Calculated properties

underdense amorphous InGaZnO₄ of density 5.24 g/cm³, O atom (bonded to 1 In, 1 Ga and 1 Zn at 1.81 to 2.04 Å), defect-free, quenched sample 5 by HSE06 on r2SCAN geometries (remark: such values missed their lab check; a learned potential made the glass) => ¹⁷O quadrupole coupling constant (C_Q) 5.67 MHz